First-principles data

PBEsol gives the (10-10) facet of ordered Sc₀.₅Ga₀.₅N [R-3m] (4.5 Å film) an E_surf of 2.36 J m-2.
PBEsol predicts that TaVF [Cm] has a density of states within about 0.2 eV of the Fermi energy of 0.508 states/eV per atom and an average Fermi velocity of 3.785 10⁵ m/s.
LDA predicts that Si7C [P-43m] has a density of states within about 0.4 eV of the Fermi energy of 0.082 states/eV per atom and an alloy formation energy referenced to the Fd-3m phases of carbon and silicon of 178.4 meV per atom.
PET-OMat-S (machine-learned potential) predicts that MoRe₃S₅Se₃ [Pm] (remark: doubtful: it includes the strain energy of another functional's geometry) has a formation energy from the elements of -0.38 eV per atom.
PBEsol predicts that the neutral B interstitial in NbC [I4/mmm] (under +1.6% of biaxial strain in the (001) plane, 32-atom cell) has a largest atomic shift in the host crystal of 0.307 Å.
PBEsol predicts that the (100) facet of MnP-type VAs [Pnma] (11.7 Å film) has a work function of 4.83 eV.
PBE gives SnMg₂O₂Se₂ [Cm] a theoretical energy band gap of 0.29 eV.
PBEsol predicts that a Hf dopant on a Sc site in ordered Sc₀.₅Al₀.₅N [R-3m] (under +2% of biaxial strain in the (0001) plane ({111} on the underlying cubic axes), 1 in 8) has a theoretical largest eigenvalue gap in the neighborhood of the Fermi level of 0.271 eV and a theoretical energy separation between the highest filled and lowest empty states of 0.000 eV.